Simulation summary

According to HSE06, Ba4Mg3Zn (P4/mmm) has an elastic constant C33 of 27.99 GPa, an elastic constant C44 of 17.22 GPa, a Poisson's ratio (Hill average) of 0.198, a longitudinal speed of sound in a polycrystal of 3.097 km/s, a transverse speed of sound in a polycrystal of 1.900 km/s and an elastic Debye temperature of 182.2 K.
At the PBEsol level, SrSi4O9 (P-6c2) (at the lattice parameters of BaSi4O9) shows an elastic constant C33 of 288.6 GPa, an elastic constant C44 of 59.70 GPa, a Poisson's ratio (Hill average) of 0.264, a longitudinal speed of sound in a polycrystal of 8.049 km/s, a transverse speed of sound in a polycrystal of 4.557 km/s and an elastic Debye temperature of 653.2 K.
At the BLYP level, RbCdCl2Br (P4/mmm) (on the lattice of CsCdCl2Br) shows an elastic constant C33 of 37.95 GPa, an elastic constant C44 of 6.61 GPa, a Poisson's ratio (Hill average) of 0.306, a longitudinal speed of sound in a polycrystal of 3.098 km/s, a transverse speed of sound in a polycrystal of 1.639 km/s and an elastic Debye temperature of 168.1 K.
At the PBEsol level, Sc4PdAu2Ga (R-3m) shows an elastic constant C33 of 188.6 GPa, an elastic constant C44 of 35.68 GPa, a Poisson's ratio (Hill average) of 0.342, a longitudinal speed of sound in a polycrystal of 4.385 km/s, a transverse speed of sound in a polycrystal of 2.149 km/s and an elastic Debye temperature of 272.0 K.
According to r2SCAN+D3(BJ), Ag2SnCl6 (R-3) has an elastic constant C33 of 25.64 GPa, an elastic constant C44 of 7.66 GPa, a Poisson's ratio (Hill average) of 0.291, a longitudinal speed of sound in a polycrystal of 2.779 km/s, a transverse speed of sound in a polycrystal of 1.508 km/s and an elastic Debye temperature of 173.6 K.
According to PBEsol, Ca2SeF2 (P-3m1) (at the lattice parameters of Ca2SF2) has an elastic constant C33 of 153.8 GPa, an elastic constant C44 of 53.78 GPa, a Poisson's ratio (Hill average) of 0.288, a longitudinal speed of sound in a polycrystal of 6.069 km/s, a transverse speed of sound in a polycrystal of 3.311 km/s and an elastic Debye temperature of 428.0 K.
According to HSE06, Y3Ru2Sn (P4/mmm) has an elastic constant C33 of 115.5 GPa, an elastic constant C44 of 47.90 GPa, a Poisson's ratio (Hill average) of 0.304, a longitudinal speed of sound in a polycrystal of 4.529 km/s, a transverse speed of sound in a polycrystal of 2.403 km/s and an elastic Debye temperature of 286.9 K.
At the r2SCAN level, LiYbAu2P2 (P-3m1) (on the lattice of LiYbCu2P2) shows an elastic constant C33 of 184.5 GPa, an elastic constant C44 of 35.93 GPa, a Poisson's ratio (Hill average) of 0.409, a longitudinal speed of sound in a polycrystal of 4.205 km/s, a transverse speed of sound in a polycrystal of 1.650 km/s and an elastic Debye temperature of 227.1 K.
According to r2SCAN+D3(BJ), TiWS3Se (P3m1) has an elastic constant C33 of 52.75 GPa, an elastic constant C44 of 10.53 GPa and a Poisson's ratio (Hill average) of 0.255.
According to LDA, YSi3 (Pm-3m) has an elastic constant C33 of 149.4 GPa, an elastic constant C44 of 73.44 GPa, a Poisson's ratio (Hill average) of 0.257, a longitudinal speed of sound in a polycrystal of 6.322 km/s, a transverse speed of sound in a polycrystal of 3.618 km/s and an elastic Debye temperature of 467.2 K.
According to PBEsol, Ag2NiSn (P4/nmm) has an elastic constant C33 of 130.4 GPa, an elastic constant C44 of 45.93 GPa, a Poisson's ratio (Hill average) of 0.381, a longitudinal speed of sound in a polycrystal of 3.988 km/s, a transverse speed of sound in a polycrystal of 1.751 km/s and an elastic Debye temperature of 232.9 K.
At the PBEsol level, NbMoSnC (P-3m1) shows an elastic constant C33 of 299.1 GPa, an elastic constant C44 of 87.61 GPa, a Poisson's ratio (Hill average) of 0.315, a longitudinal speed of sound in a polycrystal of 5.765 km/s, a transverse speed of sound in a polycrystal of 2.996 km/s and an elastic Debye temperature of 404.9 K.
At the GFN1-xTB (tight binding) level, ScB6As7 (R3) (at the lattice parameters of AlB6As7) shows an elastic constant C33 of 226.3 GPa, an elastic constant C44 of 62.65 GPa, a Poisson's ratio (Hill average) of 0.267, a longitudinal speed of sound in a polycrystal of 6.159 km/s, a transverse speed of sound in a polycrystal of 3.473 km/s and an elastic Debye temperature of 476.1 K.
At the HSE12s level, Ta3Mo5 (P4/mmm) shows an elastic constant C33 of 438.8 GPa, an elastic constant C44 of 74.05 GPa, a Poisson's ratio (Hill average) of 0.326, a longitudinal speed of sound in a polycrystal of 5.522 km/s, a transverse speed of sound in a polycrystal of 2.808 km/s and an elastic Debye temperature of 370.3 K.
According to PBEsol, Sc4AuCu2Zn (R-3m) has an elastic constant C33 of 168.9 GPa, an elastic constant C44 of 36.77 GPa, a Poisson's ratio (Hill average) of 0.318, a longitudinal speed of sound in a polycrystal of 4.769 km/s, a transverse speed of sound in a polycrystal of 2.466 km/s and an elastic Debye temperature of 316.3 K.
According to rev-vdW-DF2, Co2PtAl3 (P4/mmm) has an elastic constant C33 of 243.6 GPa, an elastic constant C44 of 104.5 GPa, a Poisson's ratio (Hill average) of 0.283, a longitudinal speed of sound in a polycrystal of 6.008 km/s, a transverse speed of sound in a polycrystal of 3.305 km/s and an elastic Debye temperature of 472.9 K.
At the rev-vdW-DF2 level, TiZrS2Se2 (P-3m1) shows an elastic constant C33 of 44.59 GPa, an elastic constant C44 of 14.19 GPa and a Poisson's ratio (Hill average) of 0.216.
According to PBEsol, Cs2NiTeO6 (P-3m1) has an elastic constant C33 of 222.5 GPa, an elastic constant C44 of 6.83 GPa and a Poisson's ratio (Hill average) of 0.296.
At the PBEsol+D3(BJ) level, RbZn4P3 (R-3m) shows an elastic constant C33 of 108.2 GPa, an elastic constant C44 of 34.21 GPa, a Poisson's ratio (Hill average) of 0.238, a longitudinal speed of sound in a polycrystal of 4.936 km/s, a transverse speed of sound in a polycrystal of 2.893 km/s and an elastic Debye temperature of 356.0 K.
According to rVV10, SiBi4Se7 (P-3m1) has an elastic constant C33 of 49.83 GPa, an elastic constant C44 of 26.03 GPa and a Poisson's ratio (Hill average) of 0.250.
At the r2SCAN level, Nb4W2RhCu (R-3m) shows an elastic constant C33 of 342.9 GPa, an elastic constant C44 of 62.77 GPa, a Poisson's ratio (Hill average) of 0.352, a longitudinal speed of sound in a polycrystal of 5.229 km/s, a transverse speed of sound in a polycrystal of 2.499 km/s and an elastic Debye temperature of 330.1 K.
According to HSE06, TiIr2Al5 (I4/mmm) has an elastic constant C33 of 226.0 GPa, an elastic constant C44 of 98.82 GPa, a Poisson's ratio (Hill average) of 0.233, a longitudinal speed of sound in a polycrystal of 5.985 km/s, a transverse speed of sound in a polycrystal of 3.533 km/s and an elastic Debye temperature of 474.1 K.
According to PBEsol0+SOC, LuAsO3 (R3m) has an elastic constant C33 of 77.25 GPa, an elastic constant C44 of 23.16 GPa, a Poisson's ratio (Hill average) of 0.358, a longitudinal speed of sound in a polycrystal of 4.434 km/s, a transverse speed of sound in a polycrystal of 2.084 km/s and an elastic Debye temperature of 276.3 K.
According to PBEsol, Zr2AgNi3In2 (P-4m2) has an elastic constant C33 of 180.0 GPa, an elastic constant C44 of 66.84 GPa, a Poisson's ratio (Hill average) of 0.349, a longitudinal speed of sound in a polycrystal of 4.846 km/s, a transverse speed of sound in a polycrystal of 2.332 km/s and an elastic Debye temperature of 309.4 K.
At the PBEsol level, Y2RuZnC (P4/mmm) shows an elastic constant C33 of 407.0 GPa, an elastic constant C44 of 47.39 GPa, a Poisson's ratio (Hill average) of 0.266, a longitudinal speed of sound in a polycrystal of 5.684 km/s, a transverse speed of sound in a polycrystal of 3.208 km/s and an elastic Debye temperature of 402.1 K.
At the PBEsol level, Rh3GaGe2 (P6/mmm) shows an elastic constant C33 of 321.8 GPa, an elastic constant C44 of 75.88 GPa, a Poisson's ratio (Hill average) of 0.295, a longitudinal speed of sound in a polycrystal of 5.650 km/s, a transverse speed of sound in a polycrystal of 3.047 km/s and an elastic Debye temperature of 399.1 K.
According to vdW-DF2, CuAsN2 (I-42d) (at the lattice parameters of CuPN2) has an elastic constant C33 of 288.6 GPa, an elastic constant C44 of 48.95 GPa, a Poisson's ratio (Hill average) of 0.423, a longitudinal speed of sound in a polycrystal of 7.002 km/s, a transverse speed of sound in a polycrystal of 2.556 km/s and an elastic Debye temperature of 396.8 K.
At the PBEsol level, Ta4RhSi (I422) shows an elastic constant C33 of 355.9 GPa, an elastic constant C44 of 103.2 GPa, a Poisson's ratio (Hill average) of 0.327, a longitudinal speed of sound in a polycrystal of 4.949 km/s, a transverse speed of sound in a polycrystal of 2.508 km/s and an elastic Debye temperature of 330.0 K.
At the HSE06 level, Sc4RuAu2Ga (R-3m) shows an elastic constant C33 of 196.1 GPa, an elastic constant C44 of 35.04 GPa, a Poisson's ratio (Hill average) of 0.344, a longitudinal speed of sound in a polycrystal of 4.463 km/s, a transverse speed of sound in a polycrystal of 2.179 km/s and an elastic Debye temperature of 275.4 K.
According to HSE06, BaMgPH (P4/nmm) (at the lattice parameters of BaMgAsH) has an elastic constant C33 of 45.85 GPa, an elastic constant C44 of 21.32 GPa, a Poisson's ratio (Hill average) of 0.214, a longitudinal speed of sound in a polycrystal of 4.377 km/s, a transverse speed of sound in a polycrystal of 2.640 km/s and an elastic Debye temperature of 305.4 K.
At the r2SCAN+D3(BJ) level, Zr3Se2Te4 (P-3m1) shows an elastic constant C33 of 38.16 GPa, an elastic constant C44 of 12.94 GPa and a Poisson's ratio (Hill average) of 0.211.
At the r2SCAN level, V4WC4P (R-3m) shows an elastic constant C33 of 451.0 GPa, an elastic constant C44 of 104.6 GPa, a Poisson's ratio (Hill average) of 0.305, a longitudinal speed of sound in a polycrystal of 7.590 km/s, a transverse speed of sound in a polycrystal of 4.017 km/s and an elastic Debye temperature of 617.0 K.